Calculations on HfCl4 adsorbed on a full inhibitor layer of tris(dimethylamino)(methyl)silane (bound by SiMe(NMe2)3 + H* → SiC5H15N2* + C2H7N; 1.4 per nm²), less one molecule per cell, on amorphous SiO2 surface bearing 4.1 OH groups per nm² (1.45 nm² surface unit cell) with r2SCAN+rVV10 (remark: not checked against measurements; one patch of a glass that a learned potential made; the slab has a lower form) yield a non-dissociative adsorption energy (negative if bound) of -1.48 eV.
With optB88-vdW//r2SCAN+rVV10, we obtain for HfCl4 adsorbed on a full inhibitor layer of butyl(dimethylamino)dimethylsilane (bound by SiMe2(nBu)(NMe2) → SiC8H20N* + ½ H2; 1.3 per nm²) on clean (111) facet of Cu (1.48 nm² surface unit cell) (remark: not checked against measurements; it binds more strongly between the inhibitors) a non-dissociative adsorption energy (negative if bound) of -0.71 eV.
Calculations on MoOCl4 adsorbed on a full inhibitor layer of trimethoxy(propyl)silane (bound by Si(nPr)(OMe)3 → SiC5H13O2* + CH2O* + ½ H2; 2.0 per nm²), less one molecule per cell, on clean (110) facet of W (1.48 nm² surface unit cell) with r2SCAN+rVV10 (remark: not checked against measurements; the reference layer relaxed to a lower form) yield a non-dissociative adsorption energy (negative if bound) of -6.55 eV.
With optB88-vdW//r2SCAN+rVV10, we obtain for bis(ethylcyclopentadienyl)ruthenium adsorbed on a full inhibitor layer of CF3COOH (bound by CF3COOH → C2O2F3* + ½ H2; 6.3 per nm²), less one molecule per cell, on bare Ru(0001) (1.57 nm² cell) (remark: not checked against measurements; the inhibitors move aside, over an unknown barrier) a non-dissociative adsorption energy (negative if bound) of -1.20 eV.
Calculations on (ethylcyclopentadienyl)(pyrrolyl)ruthenium adsorbed on amorphous HfO2 with 6.7 OH per nm² (1.19 nm² cell) with ωB97M-V//r2SCAN+rVV10 (remark: not checked against measurements; one patch of a glass that a learned potential made) yield a non-dissociative adsorption energy (negative if bound) of -2.03 eV.
With HSE06-D3(BJ)//r2SCAN+rVV10, we obtain for (2,4-dimethylpentadienyl)(ethylcyclopentadienyl)ruthenium adsorbed on a full inhibitor layer of acetylacetone (enol) (bound by Hacac + NH2* → C5H7O2* + NH3; 3.4 per nm²) on amorphous Si3N4 with 4.3 NH2 and 4.3 NH per nm² (1.16 nm² cell) (remark: not checked against measurements; one patch of a glass that a learned potential made; the slab has a lower form) a non-dissociative adsorption energy (negative if bound) of -0.75 eV.
With r2SCAN+rVV10, we obtain for bis(cyclopentadienyl)ruthenium adsorbed on a full inhibitor layer of 3-hexyne (bound by hexyne → C6H9* + ½ H2; 2.8 per nm²) on TiN(100) (clean surface) (1.78 nm² surface unit cell) (remark: not checked against measurements; its electronic state is in doubt) a non-dissociative adsorption energy (negative if bound) of -0.67 eV.
With r2SCAN+rVV10, we obtain for MoCl5 adsorbed on a full inhibitor layer of 3-hexyne (bound by hexyne + H* → C6H11*; 2.7 per nm²) on amorphous TiO2 surface bearing 4.1 OH groups per nm² (1.46 nm² surface unit cell) (remark: not checked against measurements; one patch of a glass that a learned potential made) a non-dissociative adsorption energy (negative if bound) of -0.99 eV.
With rev-vdW-DF2//r2SCAN+rVV10, we obtain for tetrakis(dimethylamido)hafnium adsorbed on a full inhibitor layer of pyridine (bound by pyridine → C5H4N* + ½ H2; 4.6 per nm²) on clean (110) facet of Mo (1.54 nm² surface unit cell) (remark: not checked against measurements) a non-dissociative adsorption energy (negative if bound) of -0.60 eV.
With HSE06-D3(BJ)//r2SCAN+rVV10, we obtain for MoCl5 adsorbed on a full inhibitor layer of methanesulfonic acid (bound by MeSO3H + OH* → CH3SO3* + H2O; 3.6 per nm²), less one molecule per cell, on amorphous Al2O3 surface bearing 7.2 OH groups per nm² (1.11 nm² surface unit cell) (remark: not checked against measurements; includes a rearrangement of the surface; one patch of a glass that a learned potential made; the adsorbed precursor has a lower state, perhaps behind a barrier; the slab has a lower form) a non-dissociative adsorption energy (negative if bound) of -1.14 eV.